First-principles data

According to SCAN+rVV10, the (11-20) surface of Mg3Pd (P63/mmc) (6.9 Å film) has a mean density of states in a window of roughly ±0.2 eV centred on E<sub>F</sub> of 0.435 states/eV per atom.